| formula | symmetry | method | formation enthalpy [eV per atom] |
|---|---|---|---|
| Rb4NaCe3S8 | R-3m | r2SCAN+rVV10 | -1.88 |
| SrIrV2O8 | P-3m1, trigonal | r²SCAN | -2.27 |
| Mg2GeO4 | Fddd | r²SCAN | -2.44 |
| Hg3UTe2Br6 | C2/m, monoclinic | r2SCAN+U | -0.89 |